DFT (r2SCAN) run on GaThN in Cmcm, wavelength: 1064, thickness: 10 finished: difference in %R between polarizations (λ = 1064 nm) = 55 points